Calculated properties

Within DFT (r2SCAN), rhombohedral Cs$_4$BeP$_2$ (space group No. 166) is found to have a static relative permittivity of 9.0. Within OFR2, trigonal CaIn$_2$Si$_2$ (space group No. 164) is found to have a density of states within about 0.2 eV of the Fermi energy of 0.125 states/eV per atom. Within PET-MAD-S 1.6 (machine-learned potential), Cs4KNaAt6 (space group C2/m) (remark: doubtful: it relaxed to a cell whose proportions differ from the given one's by over 8%) is found to have a Voigt–Reuss–Hill shear modulus of 4.16 GPa, an isotropic Young's modulus in the Voigt–Reuss–Hill (VRH) scheme of 10.93 GPa, an ω$_{max}$(Γ) of the simulation cell of 136.2 cm⁻¹, a mixing enthalpy with respect to P$\bar{3}$m1 Cs$_2$KAt$_3$ and P$\bar{3}$m1 Cs$_2$NaAt$_3$ of -1.386 meV per atom, a Poisson's ratio (Voigt–Reuss–Hill average) of 0.315 and an isotropic aggregate V$_P$ of 1.832 km s⁻¹. rhombohedral LiFeO$_3$ (space group No. 148) was studied in MACE-MPA-0+D3(BJ) (machine-learned potential) (remark: without LO-TO splitting), where its highest Γ-point phonon frequency equals 469 cm⁻¹.